Computed values

At the PBE+U level, LiV₂Bi₃O₈ in Cm, No. 8 shows a formation energy of -1.8 eV/atom.
At the PBE level, Pb₆C₅Ge in Cm, No. 8 shows a formation energy of 1.3 eV/atom.
At the PBE+U level, VMn₃O₆ in Cmmm, No. 65 shows a formation energy of -2.0 eV/atom.
At the SevenNet-0 (machine-learned potential) level, Ru₂Co₃Cu₅ in P-6m2, No. 187 shows a formation energy of 0.1 eV/atom.
At the rev-vdW-DF2 level, ZrWS₃Se in P3m1, No. 156 shows a formation energy of -1.1 eV/atom.
At the PBEsol level, BaSrHfPbO₆ in F-43m, No. 216 shows a formation energy of -2.6 eV/atom.
At the r2SCAN level, Pt₄IrAl₃ in P3m1, No. 156 (remark: doubtful: it includes the strain energy of another functional's geometry) shows a formation energy of -0.7 eV/atom.
According to r2SCAN, Sn₂BiTaO₆ in R-3, No. 148 has a formation energy of -1.8 eV/atom.
At the PET-OMat-S+D3(BJ) (machine-learned potential) level, Cd4AsPCl2 in P1 shows a formation energy of -0.4 eV/atom.
According to SCAN, HfMo₂N₃ in Cm, No. 8 (remark: doubtful: it includes the strain energy of another functional's geometry) has a formation energy of -0.9 eV/atom.
According to LDA, Ti₃W₃Al₂C₄ in P-3m1, No. 164 (remark: doubtful: it includes the strain energy of another functional's geometry) has a formation energy of -0.5 eV/atom.
According to PBE, a nanosheet of HfZrAs₂Br₂ has a formation energy of -0.9 eV/atom.
According to r2SCAN, NbWO₅ in I4mm, No. 107 has a formation energy of -2.4 eV/atom.
According to PBE, Y2PTe2O in P-3m1 has a formation energy of -1.0 eV/atom.
At the MACE-MPA-0 (machine-learned potential) level, SnGe₃Si₂N₈ in Pm, No. 6 shows a formation energy of -0.4 eV/atom.
At the r2SCAN level, rock salt BaS shows a formation energy of -2.4 eV/atom. Measurements on BaS (Fm-3m) find a formation enthalpy of -460 kJ/mol (298 K).
According to MACE-MPA-0 (machine-learned potential), MgCd₂ZnO₄ in Pm, No. 6 has a formation energy of -1.6 eV/atom.
According to PBEsol, LaYAl₂O₆ in P3m1, No. 156 has a formation energy of -2.9 eV/atom.
At the PBE level, Li₂PbWO₆ in P4/m, No. 83 (remark: doubtful: it includes the strain energy of another functional's geometry) shows a formation energy of -1.6 eV/atom.
According to PBE, GaY2BN4 in Cm has a formation energy of -0.8 eV/atom.
At the PET-OMAD-S (machine-learned potential) level, Cd₃HgZnSe₅ in Cm, No. 8 (Cm configuration, 67% heteroatomic pairs) shows a formation energy of -0.5 eV/atom.
At the MACE-MPA-0 (machine-learned potential) level, MgZnZr₂O₆ in R3, No. 146 shows a formation energy of -2.9 eV/atom.
At the r2SCAN level, Cu₂AuAl in Fm-3m, No. 225 shows a formation energy of -0.2 eV/atom.
According to rev-vdW-DF2, WSeTe in P63mc has a formation energy of -0.3 eV/atom.